rSCAN gives an isolated sheet of InSe (uniaxial strain of +4% parallel to the shortest primitive vector) an electron affinity of 3.87 eV.

MACE-MPA-0 (machine-learned potential) gives CuZnSn4O10 (Amm2) a formation energy of -1.55 eV per atom.

PBEsol predicts that SnGe₃Si₂N₈ (Imm2) (biaxially strained by +1% in the (001) plane) has a lattice constant a of 5.854 Å, a lattice constant b of 5.896 Å, a lattice constant c of 8.156 Å, a density of 5.955 g/cm³, a mean distance to the nearest neighbour of 1.922 Å and a shortest distance from Si to its first shell of neighbours of 1.868 Å.

PBEsol predicts that Li4WO4 (I4/m) (-1.5% uniaxial strain along [100]) has a calculated band gap of 0.00 eV.